| Crystal | Space group | Method | Lowest zone-center optical phonon frequency (negative if imaginary) [cm^-1] |
|---|---|---|---|
| InGaAl₂S₆ | P3̄m1 | DFT (PBEsol) | -90.67 |